| crystal | space group | system | method | remark | result | experiment |
|---|---|---|---|---|---|---|
| Li2CoGeO4 | P2/m, monoclinic | +1% strain applied along the [010] axis | GGA-PBEsol | - | longest Ge–X distance (X = first-shell neighbor) 1.967 Å; average transverse strain -0.238 % | - |
| Cu2AlGaO4 | Imm2, orthorhombic | - | DFT-LDA | doubtful | hole conductivity effective mass (directional harmonic mean) 2.251 m_e | - |
| BiSbSe2Te | - | two-dimensional (2D) nanosheet, in-plane strain: -1%, biaxial | r²SCAN | - | frequency of the lowest Γ-point optical mode (negative values denote imaginary frequencies) 44.87 1/cm | - |
| MgSnO2 | P4/nmm, tetragonal | - | r²SCAN+rVV10 | - | average volume per atom 17.0 Å3/atom | - |
| InB3P4 | P-43m, cubic | cell parameters taken from GaB3P4 | AM05 | doubtful | longitudinal sound speed in the polycrystalline material 8.131 km s⁻¹; transverse wave speed cT in a polycrystalline solid 4.396 km s⁻¹; Debye characteristic temperature from elastic data 610.1 K | - |
| HfSiO4 | Cmmm | at 4.5 GPa | GGA-PBEsol | - | frequency of the lowest Γ-point optical mode (negative values denote imaginary frequencies) 126.5 1/cm; mean electronic dielectric constant ε∞ 4.301 | HfSiO4 (phase not stated) at ambient pressure: electronic permittivity 3.8 |
| Co2Pt3PdNi2 | Pmm2 | -3% biaxial strain in the (100) plane | revTPSS | - | magnetization M 0.85 μ_B/atom | - |
| Na4IrO4 | I4/m | - | revPBE | - | largest on-site spin moment 1.190 μB | - |
| Ti2CuAl | Cmmm | +3.6% uniaxial strain along [100], other dimensions held | rev-vdW-DF2 | - | near-Fermi-level density of states (DOS, window half-width ≈ 0.2 eV) 1.149 states/eV per atom; mean magnitude of the group velocity on the Fermi surface 2.734 10⁵ m/s | - |
| W2Mo2Ru3Rh | Pm, monoclinic | -1.2% strain applied along the [100] axis | PET-OMat-S (machine-learned potential) | - | E_strained − E_unstrained 1.503 meV per atom; uniaxial stress σ (positive in tension) -2.731 GPa | - |
| TiTaCo6 | P4/mmm | -2% uniaxial strain along [100] | GGA-PBEsol | - | cell length c 7.149 Å; ρ_calc 10.82 g/cm^3; nearest-neighbor distance averaged over all atoms 2.481 Å; minimum first-shell distance around Co 2.474 Å; longest Co–X distance (X = first-shell neighbor) 2.554 Å; average transverse strain 0.715 % | - |
| Y5AlN6 | P-6m2, hexagonal | - | r²SCAN | doubtful: it includes the strain energy of another functional's geometry | formation energy from the elements -1.70 eV atom⁻¹ | - |